Computed values

With r2SCAN, we obtain for PbCl2-type barium chloride a calculated band gap of 5.57 eV.

With optB88-vdW, we obtain for SnGeN2(010) surface [Ima2] (3.8 Å slab) a VBM depth below vacuum of 5.00 eV.

With PBEsol, we obtain for WTa(010) surface [Cmmm] (13.7 Å slab) a work function of 4.87 eV.

Calculations on AgAu4(10-11) surface [R-3m] (7.6 Å slab) with PBE+D4 yield an electronic DOS in a window of about ±0.2 eV centered on the Fermi energy of 0.302 states/eV per atom.

With MS2, we obtain for zinc-blende gallium arsenide(110) surface (10.0 Å slab) (remark: doubtful: it includes the strain energy of another functional's geometry) a surface energy σ of 0.71 J/m2. In the lab, it shows a surface energy of 0.76 J/m² (single crystal, (110) face, double cantilever beam).

Calculations on a freestanding sheet of NbBiSn2O6 [R3] (2 ML) with rev-vdW-DF2 yield a me* of 1.52 m0.

With TPSS, we obtain for the (100) surface of ZrO2 [P42/nmc] (8.9 Å film) (remark: doubtful: it includes the strain energy of another functional's geometry) a surface energy σ of 1.40 J/m2. When ZrO2 (tetragonal, P42/nmc) is measured, the mean surface energy is 0.9 J/m² (nanostructure, surface enthalpy, nanocrystalline samples, area from XRD crystallite size, oxide melt solution calorimetry).

With PBE, we obtain for alpha-germanium telluride(11-20) surface (4.2 Å slab) a surface energy σ of 0.17 J/m2.

Calculations on Al4Ni3(001) surface [C2/m] (13.7 Å slab) with AM05 (remark: doubtful) yield an electronic DOS in a window of about ±0.2 eV centered on the Fermi energy of 0.510 states/eV per atom.

Calculations on CdCa3C4O12 [P-1] with MACE-MPA-0 (machine-learned potential) yield a cell volume per atom of 12.8 Å³/atom.

With LDA, we obtain for a neutral vacancy on the Ga sublattice (site 1 of 2) in defect chalcopyrite cadmium gallium selenide (35 atoms per supercell) a total spin moment per cell of 1 Bohr magnetons and a maximum local spin moment of 0.095 Bohr magnetons.

Calculations on vanadium-site Cd in VCuSSe [Pmm2] (x_Cd = 25%) with PW91 yield an electronic DOS in a window of about ±0.4 eV centered on the Fermi energy of 0.402 states/eV per atom, a spin polarization near EF of 92.14 %, a total spin moment per cell of 5 Bohr magnetons and a maximum local spin moment of 1.927 Bohr magnetons.

With r2SCAN, we obtain for Janus PtSSe (remark: doubtful) an electronic DOS in a window of about ±0.4 eV centered on the Fermi energy of 0.157 states/eV per atom.

Calculations on a neutral vacancy on the As sublattice (next to 4 Sc and 2 Th) in Sc3ThAs4 [Pm-3m] (32 atoms per supercell) with LDA yield an electronic DOS in a window of about ±0.4 eV centered on the Fermi energy of 0.403 states/eV per atom.

Calculations on TiGeSi [C2/c] with r2SCAN (remark: doubtful: it includes the strain energy of another functional's geometry) yield a ΔHf of -0.43 eV atom⁻¹.

Calculations on Al-site Si in aluminum tantalate [Cmmm] (1/4 substitution) with PBEsol yield a calculated widest DOS gap near the Fermi level EF of 1.246 eV and a calculated electronic gap between occupied and empty levels of 0.000 eV.

Calculations on Pb2CGe [R3m] with PBEsol (remark: without LO-TO splitting) yield a highest phonon wavenumber at q = 0 (without LO–TO splitting) of 444 cm-1.

With LDA, we obtain for Te-site Bi (next to 3 Zr) in SnZrTe4 [P-3m1] (x_Bi = 25%) an electronic DOS in a window of about ±0.4 eV centered on the Fermi energy of 0.592 states/eV per atom.

Calculations on HfZrC2(10-10) surface [R-3m] (3.8 Å slab) with LDA yield a calculated band gap of 0.30 eV.

With LDA, we obtain for Bi2Te3 [R-3m] (remark: doubtful: the gap is so narrow that the bands may be inverted) a hole effective mass (harmonic mean over directions) of 0.059 m0. In the lab, it shows a hole mass of 0.21 m_e (300 K).

Calculations on Ti substituting for Sc (site 1 of 2) in Sc4AlInN6 [C2/m] (1 in 8) with PBE yield a unit-cell parameter a of 16.26 Å, a b of 3.159 Å, a lattice parameter c of 5.481 Å, an average distance from the dopant site to its 6 nearest neighbors of 2.157 Å and a volume change per atom of -1.758 %.

With PBE, we obtain for rock-salt aluminum arsenide(001) surface [Fm-3m] (10.6 Å slab) an electronic DOS in a window of about ±0.2 eV centered on the Fermi energy of 0.370 states/eV per atom.

With PBEsol+D3(BJ), we obtain for 4H-copper(0001) surface [P6_3/mmc] (10.4 Å slab) a calculated band gap of 0.00 eV. In experiments on bulk Cu (Fm-3m), the band gap is 0 eV (a metal, no gap).

Calculations on L12 In3Sc(111) surface (10.3 Å slab) with revPBE yield a work function of 3.95 eV.

Calculations on ZrHfSr2O6(100) surface [I4/m] (5.8 Å slab) with PBE yield a VBM depth below vacuum of 5.28 eV.

Calculations on orthorhombic indium monosulfide with PBEsol (remark: doubtful) yield a calculated widest DOS gap near the Fermi level EF of 1.159 eV and a calculated electronic gap between occupied and empty levels of 1.159 eV. When InS (Pnnm) is measured, the band gap is 1.9 eV (orthorhombic).

With PBE, we obtain for MgZn3O4 [Pm-3m] a polycrystalline shear modulus in the Voigt-Reuss-Hill approximation of 74.27 GPa, a Young's modulus (Voigt–Reuss–Hill average) of 193.3 GPa, an ω_max(Γ) of the simulation cell of 456.2 cm-1, a mixing energy relative to ZnO and MgO in the Fm-3m structure of -4.056 meV per atom, a Poisson's ratio from the Hill-averaged bulk and shear moduli of 0.301 and a speed of sound (longitudinal, polycrystalline) of 6.675 km s⁻¹.

Calculations on Al4CuIr(100) surface [I422] (12.1 Å slab) with PBE yield an electronic DOS in a window of about ±0.2 eV centered on the Fermi energy of 0.393 states/eV per atom.

With PBE, we obtain for ScLu3Gd4O12 [P-1] a total magnetic moment per atom of 1.40 Bohr magnetons per atom.

Calculations on P substituting for S (site 3 of 3) in Hg6S3Se2Te [P3m1] (16.7% P) with PBE (remark: doubtful) yield a total spin moment per cell of 0.367 Bohr magnetons and a maximum local spin moment of 0.051 Bohr magnetons.

Calculations on Ga3AlB2P6 [Pm] with PBE yield an average distance between Ga and its 4 nearest neighbours of 2.337 Å and an average distance between Al and its 4 nearest neighbours of 2.356 Å.

Calculations on the (110) surface of CsCl-type SiCo [Pm-3m] (17.7 Å film) with r2SCAN yield an electronic DOS in a window of about ±0.2 eV centered on the Fermi energy of 0.230 states/eV per atom, a spin polarization near EF of 19.16 % and a maximum local spin moment of 0.968 Bohr magnetons.